Computed values

PBEsol run on InGaAl2Sb4 (Pm), -1% uniaxial strain along [001] finished: maximum distance from Al to its first-shell neighbors = 2.700 Å, strain averaged over the two transverse directions = 0.272 %
PBEsol run on Ga3AlO6 (Cm), -1% uniaxial strain along [010] finished: maximum distance from Al to its first-shell neighbors = 2.009 Å, strain averaged over the two transverse directions = 0.257 %
PBE run on AlFeMnSb (P2_1, #4), under uniaxial strain of -3% in the [001] direction finished: maximum distance from Al to its first-shell neighbors = 3.160 Å, strain averaged over the two transverse directions = 0.827 %
PBEsol run on Al6NbTa (Cmmm, #65), biaxial ε∥ = -0.75%, (010) plane finished: maximum distance from Al to its first-shell neighbors = 2.861 Å, relative change in the (010) interplanar spacing = 0.279 %
PBEsol run on AlGaIn2SbAs3 (Cm, #8), under uniaxial strain of -1.5% in the [100] direction finished: maximum distance from Al to its first-shell neighbors = 2.546 Å, strain averaged over the two transverse directions = 0.389 %
PBE run on Al4Te2SeS (Pm, #6), biaxial ε∥ = +1%, (100) plane finished: maximum distance from Al to its first-shell neighbors = 2.688 Å, relative change in the (100) interplanar spacing = -1.192 %
PBEsol run on AlGa5N6 (Cm, #8), biaxial ε∥ = -0.8%, (001) plane finished: maximum distance from Al to its first-shell neighbors = 1.898 Å, relative change in the (001) interplanar spacing = 0.603 %
PBEsol run on AlGa2BP4 (Pm, #6), biaxial ε∥ = -1.5%, (001) plane finished: maximum distance from Al to its first-shell neighbors = 2.362 Å, relative change in the (001) interplanar spacing = 0.850 %